Q: What does DD-r2SCANH give for RbLiTeCl6 [P312]?
A: The calculated widest band gap in the vicinity of the Fermi level is 5.455 eV and the calculated E_LUMO − E_HOMO is 5.455 eV.

Task: estimate the HISS result for Pt8In [I4/mmm].
Answer: calculated band-gap energy 0.0 eV